Calculated properties

formula	space group	case	theory	remark	result
LiSc2RuO6	P21/c	neutral Li-on-Ru antisite, 40-atom cell, from the pure elements	HSE06 hybrid DFT	not the ground state; doubtful: it includes the strain energy of another functional's geometry	energy of formation 6.41 eV
monoclinic TaPt2Se3Te3	Cm	(010) facet, slab thickness = 5.8 Å	DFT (PBEsol)	-	work function 4.92 eV
KNa2YI6	R3	neutral I vacancy (site 1 of 2), 30-atom cell	DFT-LDA	-	total magnetic moment per cell 1.001 μB; maximum atom-resolved spin moment 0.240 μB
chalcopyrite CdSnP2	I-42d	Sc substituting for Cd, 1 in 8	HSE06 hybrid DFT	doubtful: it includes the strain energy of another functional's geometry	energy of substitution -0.81 eV
cubic Fe2CoGe	F-43m	Al on the Co site (Al_{Co}), 1/8 substitution	DFT (PBEsol)	-	energy of substitution 0.78 eV
hexagonal Ag2PdSn	P-6m2	(11-20) facet, slab thickness = 6.0 Å	HLE17	-	work function 4.83 eV
tetragonal Cs4CrTe4	I-42m	(110) facet, slab thickness = 5.3 Å	r2SCAN meta-GGA	-	γ_surf 0.22 J/m^2
Pd5Ag4	I4/mmm	neutral Ag-on-Pd antisite (next to 6 Ag and 6 Pd), 27-atom cell, Ag-rich	r2SCAN meta-GGA	-	energy of formation -0.18 eV
tetragonal BaGa2Ge2	I4/mmm	(100) facet, slab thickness = 4.5 Å	HSE06 hybrid DFT	doubtful: it includes the strain energy of another functional's geometry	γ_surf 0.62 J/m^2
tetragonal V5CoPt4	P4/mmm	(110) facet, slab thickness = 3.8 Å	r2SCAN meta-GGA	-	mean nearest-neighbour distance 2.458 Å; z_max − z_min of the slab's atomic positions 1.847 Å; smallest interatomic separation 2.281 Å
orthorhombic ZnP2 (zinc diphosphide)	Pna21	(100) facet, slab thickness = 4.6 Å	DFT (PBEsol)	-	electron affinity (EA) 3.59 eV
tetragonal Ti2Mo2N3	I4/mmm	(100) facet, slab thickness = 10.5 Å	r2SCAN meta-GGA	-	calculated energy gap 0.00 eV
hexagonal Ta5MoN6	P-6	neutral antisite Mo on the Ta sublattice (Mo_{Ta}) (site 3 of 4), 36-site supercell, all Δμ = 0 relative to the elemental phases	BLYP	doubtful: it includes the strain energy of another functional's geometry	energy of formation 2.10 eV
orthorhombic SiGe	Fmmm	(001) facet, slab thickness 14.6 Å, H-passivated	BEEF-vdW	-	ionization potential 4.61 eV
tetragonal Ti5CrRh4	P4/mmm	(110) facet, slab thickness = 8.4 Å	r2SCAN meta-GGA	doubtful	magnetization M 0.21 μB per atom
triclinic AgAuS2	P-1	-	DFT (PBEsol)	-	electronic density of states near the Fermi level (within about 0.4 eV) 0.168 states/eV per atom
hexagonal LaCo4B	P6/mmm	Ba on the La site (Ba_{La}) (20-fold site), 1/6 substitution	r2SCAN meta-GGA	-	energy of substitution 1.52 eV
InAsS3	-	two-dimensional structure	HSE06 hybrid DFT	-	electron affinity (EA) 4.56 eV
tetragonal Nb3Ru4Cu	I4/mmm	neutral Nb monovacancy (V_{Nb}) (8-fold site), 32-site supercell, all Δμ = 0 relative to the elemental phases	DFT (PBEsol)	-	energy of formation 3.29 eV
orthorhombic Ni2CuAl	Pmmm	(110) facet, slab thickness = 4.1 Å	HSE12s	-	calculated energy gap 0.00 eV
Mg2Cd2S3Te	P3m1	(11-20) surface, 8.4 Å film	HSE06 hybrid DFT	-	calculated energy gap 2.61 eV
tetragonal ScMn2Ga4	I4/mmm	(101) facet, slab thickness = 4.0 Å	MACE-MPA-0 (machine-learned potential)	-	γ_surf 1.13 J/m^2
rhombohedral Sc4Pd2AgIn	R-3m	neutral interstitial H (H_{i}), 32-atom simulation cell	HSE06 hybrid DFT	-	electronic density of states near the Fermi level (within about 0.4 eV) 0.509 states/eV per atom
monoclinic Mn2CoBi3S6	C2/m	-	DFT (PBEsol)	-	average distance from Mn to its 6 nearest neighbors 2.297 Å; average distance from Co to its 6 nearest neighbors 2.245 Å
monoclinic Cu2CdSiS2Te2	C2	Sb on the Te site (Sb_{Te}), 1/8 substitution	r2SCAN+SOC	doubtful: it includes the strain energy of another functional's geometry	energy of substitution 1.09 eV
tetragonal Ti5ZnSb2	I4/mcm	(101) facet, slab thickness = 4.6 Å	HSE06 hybrid DFT	-	electronic density of states near the Fermi level (within about 0.2 eV) 0.643 states/eV per atom
hexagonal La2Cu3Si	P63/mmc	neutral Cu monovacancy (V_{Cu}), 36-atom simulation cell	HSE06 hybrid DFT	-	electronic density of states near the Fermi level (within about 0.4 eV) 0.339 states/eV per atom
rhombohedral SrAg2Zn	R3m	(11-20) facet, slab thickness = 4.5 Å	r2SCAN+rVV10	-	γ_surf 0.88 J/m^2
TaNb2N3	P-3m1	-	optB88-vdW	-	electronic density of states near the Fermi level (within about 0.4 eV) 0.202 states/eV per atom
tetragonal Zr7TiN8	P4/mmm	neutral interstitial H (H_{i}), 32-atom simulation cell	OFR2	-	electronic density of states near the Fermi level (within about 0.4 eV) 0.339 states/eV per atom
monoclinic HfZrTiNi4AsP3	Pm	-	BEEF-vdW	doubtful: it includes the strain energy of another functional's geometry	heat of formation -0.90 eV/atom
cubic NbMnRuIr	F-43m	-	DFT (PBEsol)	-	cell volume per atom 14.6 Å³ per atom